1. YSc5N6 (C2/m): r2SCAN mean interatomic distance between scandium and its 6 nearest neighbouring atoms 2.278 angstrom
2. (10-10)-oriented ZrN surface (P63/mmc, No. 194), thickness t = 5.5 Å: PBE surface energy 1.43 J m⁻²